Q: What does r2SCAN+rVV10 give for YSc2GaO (Cmcm, No. 63)?
A: The mean density of states in a window of roughly ±0.4 eV centred on EF is 0.705 states/eV per atom and the excess enthalpy over a mechanical mixture of Cmcm Y3GaO and Cmcm Sc3GaO is 52.73 meV per atom.

Q: What does HSE give for a substitutional Pb impurity at the Ga site in Hf2Mn3Ga (P63/mmc, No. 194) (1 in 6)?
A: The mean density of states in a window of roughly ±0.4 eV centred on EF is 0.536 states/eV per atom.

Task: estimate the GGA-PBEsol result for a neutral Ti vacancy in TiSn2 (Fddd) (36-atom cell).
Answer: mean density of states in a window of roughly ±0.4 eV centred on EF 0.772 states/eV per atom

Q: What does GAM give for a neutral Ir-on-Pt antisite in W2Ir9Pt (P4/mmm, No. 123) (48-atom cell)?
A: The mean density of states in a window of roughly ±0.4 eV centred on EF is 0.735 states/eV per atom.

Task: estimate the MS2 result for AuAg2InSn (Fmm2).
Answer: mean density of states in a window of roughly ±0.4 eV centred on EF 0.371 states/eV per atom

Task: estimate the GGA-PBEsol result for YAgAl (P-6m2, No. 187).
Answer: mean density of states in a window of roughly ±0.4 eV centred on EF 0.637 states/eV per atom

Task: estimate the MS-B86bl result for Nb2MoAl2 (P-1).
Answer: mean density of states in a window of roughly ±0.4 eV centred on EF 0.684 states/eV per atom

Q: What does r2SCAN+SOC give for a substitutional Pb impurity at the W site (site 2 of 2) in Ti3Nb2W2N7 (P3m1, No. 156) (12.5% Pb)?
A: The mean density of states in a window of roughly ±0.4 eV centred on EF is 0.382 states/eV per atom.

Task: estimate the GGA-PBEsol result for CuPtSb (Cmce).
Answer: mean density of states in a window of roughly ±0.4 eV centred on EF 0.376 states/eV per atom

Task: estimate the GGA-PBEsol result for Mn6Fe3CoNi2 (Cm, No. 8).
Answer: mean density of states in a window of roughly ±0.4 eV centred on EF 1.357 states/eV per atom, degree of spin polarisation around EF 0.24 %, largest local spin magnetic moment μ_spin 0.606 μ_B and excess enthalpy over a mechanical mixture of Cm Mn2FeNi and Cm Mn2FeCo 0.543 meV per atom

Q: What does BLYP give for ordered Hf1.5Zr0.5TaWSi2 (Pm, No. 6)?
A: The mean density of states in a window of roughly ±0.4 eV centred on EF is 0.293 states/eV per atom.

Task: estimate the HSE12 result for Ba4PtPd2 (I-42d).
Answer: mean density of states in a window of roughly ±0.4 eV centred on EF 0.439 states/eV per atom

Task: estimate the r²SCAN result for MoRu3Si2 (P4/mmm, No. 123).
Answer: mean density of states in a window of roughly ±0.4 eV centred on EF 0.410 states/eV per atom

Q: What does r²SCAN give for Pd2In3 (C2/m, No. 12)?
A: The mean density of states in a window of roughly ±0.4 eV centred on EF is 0.264 states/eV per atom.

Task: estimate the r²SCAN result for a neutral Ga-on-Fe antisite in CrFe2GaC (P4/mmm) (30-atom cell).
Answer: mean density of states in a window of roughly ±0.4 eV centred on EF 0.619 states/eV per atom, degree of spin polarisation around EF -27.33 %, total spin moment per cell 34.74 μ_B and largest local spin magnetic moment μ_spin 2.240 μ_B

Task: estimate the r²SCAN result for Au substituting for Ti in L12 TiPt3 (Pm-3m) (11.1% Au).
Answer: mean density of states in a window of roughly ±0.4 eV centred on EF 0.420 states/eV per atom